Task: estimate the transition-state theory on RPBE//r²SCAN+rVV10 result for the reaction H* + H* → H2(g) (recombinative desorption; both atoms leave one Ge atom) with both atoms from the first of two neighbouring top atoms that aren't dimerised (GeH-H and GeH-H) on H-covered Si(001)-2×1 (surface cell area 2.36 nm²) (remark: r2SCAN+rVV10 missed its lab check on barriers).
Answer: log10 of the rate constant of crossing the barrier in s⁻¹ (400 °C) 2.2, log10 of the rate constant of crossing the barrier in s⁻¹ (600 °C) 4.9, log10 of the rate constant of crossing the barrier in s⁻¹ (800 °C) 6.5 and log10 of the rate constant of crossing the barrier in s⁻¹ (1000 °C) 7.7

Q: What does transition-state theory on rev-vdW-DF2//r²SCAN+rVV10 give for the reaction Cl* + H* → HCl(g) (recombinative desorption) at the two atoms of one dimer (Ge-Cl and Ge-H) on otherwise chlorine-terminated Ge(001) 2x1 surface (surface cell area 2.56 nm²) (remark: r2SCAN+rVV10 missed its lab check on barriers; the products lie above the transition state)?
A: The log10 of the rate constant of crossing the barrier in s⁻¹ (300 °C) is 2.0, the log10 of the rate constant of crossing the barrier in s⁻¹ (400 °C) is 3.7 and the log10 of the rate constant of crossing the barrier in s⁻¹ (500 °C) is 4.9.

Q: What does transition-state theory on ωB97M-V//r²SCAN+rVV10 with a CCSD(T) cluster correction give for the etch step (*O)3SiF + HF(g) + H2O(g) → (*O)2SiF2 + *OH + H2O(g) (HF breaking the Si-O back bond, with H2O as the proton's relay) on α-quartz SiO2(10-10) with 7.6 vicinal silanols per nm² (surface unit cell of 1.31 nm²) (remark: r2SCAN+rVV10 missed its lab check on barriers; a higher saddle may lie on the way; a lower path may exist; the reference surface relaxed to a lower form)?
A: The log10 of the rate constant of crossing the barrier in s⁻¹ (from the adsorbed state, 25 °C) is -18.6, the log10 of the rate constant of crossing the barrier in s⁻¹ (from the adsorbed state, 250 °C) is -5.8 and the log10 of the rate constant of crossing the barrier in s⁻¹ (from the adsorbed state, 600 °C) is 0.9.

Task: estimate the transition-state theory on HSE06-D3(BJ)//r²SCAN+rVV10 result for the reaction O-H* + HfCl4 → O-HfCl3* + HCl (first ligand exchange) on Si0.5Ge0.5(100), with OH on each dimer's Si and H on its Ge, on alternate sides of the row (1.22 nm² cell) (remark: r2SCAN+rVV10 missed its lab check on barriers; one random arrangement of the alloy).
Answer: log10 of the rate constant of crossing the barrier in s⁻¹ (from the adsorbed state, 100 °C) 4.2, log10 of the rate constant of crossing the barrier in s⁻¹ (from the adsorbed state, 200 °C) 6.0, log10 of the rate constant of crossing the barrier in s⁻¹ (from the adsorbed state, 300 °C) 7.2 and log10 of the rate constant of crossing the barrier in s⁻¹ (from the adsorbed state, 400 °C) 8.0

Q: What does transition-state theory on rev-vdW-DF2//r²SCAN+rVV10 give for the reaction SiH3CH3(g) → SiH2CH3* + H* (dissociative adsorption) at the two atoms of one dimer (bare Si and bare Si) on clean Si(001)-(2×1) with one C atom in the nearest equivalent top-layer site not bonded to the reaction site (surface cell area 2.36 nm²) (remark: r2SCAN+rVV10 missed its lab check on barriers)?
A: The log10 of the rate constant of crossing the barrier in s⁻¹ (from the adsorbed state, 800 °C) is 10.8 and the log10 of the rate constant of crossing the barrier in s⁻¹ (from the adsorbed state, 1000 °C) is 11.0.

Q: What does transition-state theory on HSE06-D3(BJ)//r²SCAN+rVV10 give for the reaction P (adatom) + Sb (top layer) → P (top layer) + Sb (adatom) (an adatom's exchange into the top layer) on clean GaSb(110) (1.58 nm² cell) (remark: not checked against measurements; a lower path may exist)?
A: The log10 of the rate constant of crossing the barrier in s⁻¹ (400 °C) is 8.8, the log10 of the rate constant of crossing the barrier in s⁻¹ (550 °C) is 9.5 and the log10 of the rate constant of crossing the barrier in s⁻¹ (700 °C) is 10.0.

Task: estimate the transition-state theory on r²SCAN+rVV10 result for the ligand transfer O* + NbCl5 → O-NbCl4* + Cl*, which hands Cl to a top Al atom (originally bonded to 3 O) on Al2O3(0001) (α phase, bare surface) (surface unit cell of 1.37 nm²) (remark: not checked against measurements; a higher saddle may lie on the way).
Answer: log10 of the rate constant of crossing the barrier in s⁻¹ (from the adsorbed state, 150 °C) 11.8, log10 of the rate constant of crossing the barrier in s⁻¹ (from the adsorbed state, 250 °C) 12.0 and log10 of the rate constant of crossing the barrier in s⁻¹ (from the adsorbed state, 350 °C) 12.1

Task: estimate the transition-state theory on r²SCAN+rVV10 result for the reaction H* + H* → H2(g) (recombinative desorption) at the two atoms of one dimer (Si-H and Si-H) on H-terminated Si(001)-(2×1) with a nearby top-layer P atom (one atom, nearest equivalent site not bonded to the reaction site) (P left uncapped by H, simulation cell 2.36 nm² in area) (remark: this method missed its lab check on barriers).
Answer: log10 of the rate constant of crossing the barrier in s⁻¹ (400 °C) -6.2, log10 of the rate constant of crossing the barrier in s⁻¹ (600 °C) -1.7, log10 of the rate constant of crossing the barrier in s⁻¹ (800 °C) 1.2 and log10 of the rate constant of crossing the barrier in s⁻¹ (1000 °C) 3.1

Task: estimate the transition-state theory on ωB97M-V//r²SCAN+rVV10 result for the reaction SiH3* + H* → SiH4(g) (recombinative desorption) at an adatom and the nearest rest atom (N-SiH3 and Ga-H) on otherwise H-covered GaN(0001)-2×2 with N adatoms (1.05 nm² cell) (remark: r2SCAN+rVV10 missed its lab check on barriers; the products lie above the transition state).
Answer: log10 of the rate constant of crossing the barrier in s⁻¹ (700 °C) -3.7, log10 of the rate constant of crossing the barrier in s⁻¹ (900 °C) -0.8 and log10 of the rate constant of crossing the barrier in s⁻¹ (1100 °C) 1.1

Task: estimate the transition-state theory on HSE06-D3(BJ)//r²SCAN+rVV10 result for the reaction N-HfCl3* + N2H4 → N-HfCl2(NHNH2)* + HCl (co-reactant's ligand exchange; following N-H* + HfCl4 → N-HfCl3* + HCl; the grafted Hf is bonded to one N and three NH2 of the surface) on β-Si3N4(0001) with 6.0 surface NH2 and 6.0 surface NH species per square nanometre (surface cell area 1.50 nm²) (remark: r2SCAN+rVV10 missed its lab check on barriers; a higher saddle may lie on the way; the products lie above the transition state).
Answer: log10 of the rate constant of crossing the barrier in s⁻¹ (from an intermediate, 300 °C) 3.3 and log10 of the rate constant of crossing the barrier in s⁻¹ (from an intermediate, 400 °C) 4.7

Q: What does transition-state theory on RPBE//r²SCAN+rVV10 give for the reaction Be (adatom) + Ga (top layer) → Be (top layer) + Ga (adatom) (an adatom's exchange into the top layer) on adsorbate-free GaN(10-10) (surface cell area 1.32 nm²) (remark: not checked against measurements)?
A: The log10 of the rate constant of crossing the barrier in s⁻¹ (700 °C) is 10.9, the log10 of the rate constant of crossing the barrier in s⁻¹ (900 °C) is 11.2 and the log10 of the rate constant of crossing the barrier in s⁻¹ (1100 °C) is 11.5.